Simulation summary

At the HSE06 with independent particles, at long wavelengths level, tantalum oxynitride [P21/c, monoclinic] (wavelength: 193) shows a long-wave refractive index by independent particles on HSE06's bands of 2.45 and a long-wave birefringence by independent particles on HSE06's bands of 0.134. At the r²SCAN level, Cu3Ga3Al [P3m1] shows a formation energy of -0.09 eV/atom. According to r2SCANh, KHI2 [P21/m, monoclinic] has a volume of 39.5 Å³/atom. According to r2SCAN+U+rVV10, WVCl6 [P-31m, trigonal] has a bulk modulus of 16 GPa.